Simulation summary

## the reaction Ru(cod)(CO)3(g) + 2 H2(g) → Ru(s) + 4 C2H4(g) + 3 CO(g), cod: 1,5-cyclooctadiene
rev-vdW-DF2 results
remark: this method missed its lab check, putting depositions too far uphill
electronic reaction energy: 3.80 eV
reaction free energy with each gas at 1 bar (200 °C): 0.25 eV
reaction free energy with each gas at 1 bar (300 °C): -0.47 eV
reaction free energy with each gas at 1 bar (400 °C): -1.17 eV

## reaction 5 Zn(C2H5)2(g) + MoF5(g) → Mo(s) + 5 Zn(C2H5)F(g) + 5 C2H4(g) + 5/2 H2(g)
RPBE//rev-vdW-DF2 results
remark: this method missed its lab check, putting depositions too far uphill
electronic reaction energy: 2.25 eV
reaction free energy with each gas at 1 bar (200 °C): -2.57 eV
reaction free energy with each gas at 1 bar (300 °C): -3.42 eV
reaction free energy with each gas at 1 bar (400 °C): -4.27 eV

## the reaction Rh(EtCp)(chd)(g) + 13/2 N2H4(g) → Rh(s) + 13 HCN(g) + 15 H2(g), chd: 1,3-cyclohexadiene
optB88-vdW//rev-vdW-DF2 results
remark: this method missed its lab check, putting depositions too far uphill
electronic reaction energy: 14.30 eV
reaction free energy with each gas at 1 bar (200 °C): -3.69 eV
reaction free energy with each gas at 1 bar (300 °C): -6.58 eV
reaction free energy with each gas at 1 bar (400 °C): -9.51 eV